A free-standing 2D crystal of SSeW (P-3m1, No. 164) (2 ML) was studied in PBE, where its ionization energy equals 4.48 eV.
an ordered Cd0.75Zn0.25O(010) slab (C2/m, No. 12) (slab thickness = 4.9 Å) was studied in r2SCAN+D4, where its ionization energy equals 4.86 eV.